Calculated properties

According to optB88-vdW, La2PTe (space group P4/mmm) has an excess enthalpy over a mechanical mixture of Fm-3m LaTe and Fm-3m LaP of 50.02 meV atom⁻¹.